Simulation summary

Calculations on SnAuPd6 (C2/m) with DFT (r2SCAN) yield a volume of 16 Å^3/atom. Calculations on Ir3S8 (R-3) with hybrid DFT (HSE06) yield a calculated band gap of 0.8 eV. Calculations on Ti3AsTe3 (P6_3/m) with r2SCAN+rVV10 yield a magnetization M of 0.1 μB/atom. Calculations on CaLa5Se8 (I-4) with r2SCAN+rVV10 yield a bulk resistivity times mean free path along the axis where the product is largest of 47.6 ×10⁻¹⁶ Ω m². Calculations on Pd2SrAs2 (I4/mmm) with DFT (r2SCAN) yield a CIELAB lightness L* of 74, an a* value of -1, a b* value of 10 and a CIELAB chroma C* of 10. With DFT (r2SCAN), we obtain for NaHgCdF6 (Pc) an energy separation to the next valence band of the same spin of 0.00 eV. With DFT (r2SCAN), we obtain for Ba3Si6O9N4 (P3) a m_e* in the ab plane of 0.48 m₀ and an electron mass parallel to the c-axis of 0.42 m₀. Calculations on MnRu2Si (P4/mmm) with DFT (r2SCAN) yield a saturation magnetisation μ_0M_s of 0.70 T and a spin polarisation P(E_F) of 67 %.